DFT results

When InPt2Y2 (Immm, no. 71) is calculated with DFT (r2SCAN), the ΔH_f is -1.16 eV atom⁻¹.
When MoCo4Nb (C2/m, no. 12) is calculated with PBEsol+SOC, the net spin moment is 0.49 μB/atom.
We ran DFT-PBEsol on NbTlBa2O6 (Fm-3m, no. 225) and found that its ΔH_f is -2.44 eV atom⁻¹.
When AlNaSiTe4 (I-4, no. 82) is calculated with vdW-DF2, the mean atomic volume is 37.7 Å³ per atom.
When In4Al8Fe9 (P1, no. 1) (+2.25% biaxial strain in the (100) plane, other dimensions held) is calculated with hybrid DFT (HSE06), the N(E) within ~0.4 eV of E_F is 0.231 states/eV per atom, the degree of spin polarisation around E_F is -15.99 % and the maximum atom-resolved spin moment is 2.834 μB.
When SnTaZrS6 (Cm, no. 8) (+1% biaxial strain in the (001) plane, other dimensions held) is calculated with r²SCAN+D3(BJ), the N(E) within ~0.2 eV of E_F is 0.264 states/eV per atom, the elastic strain energy is 1.286 meV/atom and the avg. in-plane stress (+ = tension) is 0.990 GPa.
We ran PET-OMat-S (machine-learned potential) on Gd2PdAl4Si2 (I4/mmm) and found that its G_H is 51.79 GPa, its VRH Young's modulus is 130.6 GPa, its c11 is 153.7 GPa, its c12 is 56.38 GPa, its c13 is 55.63 GPa and its c33 is 178.3 GPa.
We ran DFT (r2SCAN) on TiPd2 (I4/mmm) and found that its theoretical energy gap is 0.00 eV.
When ZnV8 (I4/mmm, no. 139) (-0.5% uniaxial strain along [100]) is calculated with BEEF-vdW (remark: doubtful: the average over energy may be far from the value at the Fermi level itself, and can even change the other way), the N(E) within ~0.2 eV of E_F is 1.269 states/eV per atom.
We ran DFT (LDA) on In8Co (P-62m, no. 189) and found that its theoretical energy gap is 0.00 eV.
We ran N12 on Ca2V3O8 (C2/m) and found that its net spin moment is 0.23 μB/atom.
We ran DFT-PBEsol on CoRhTiGe (R3m, no. 160) (-0.8% biaxial strain in the (0001) plane) and found that its net spin moment is 0.00 μB/atom.
We ran AM05 on Ga2Al2CoFe2 (Fmmm, no. 69) (-3% biaxial strain in the (001) plane) and found that its N(E) within ~0.2 eV of E_F is 0.467 states/eV per atom.
When FeHf3 (Pnma, no. 62) is calculated with LAK, the theoretical energy gap is 0.00 eV.
When Pd8Al (I4/mmm) is calculated with EAM (force field), the bulk elastic modulus is 172 GPa.
When C7H5N3O6 (P-1, no. 2) is calculated with M06-2X, the theoretical energy gap is 6.73 eV.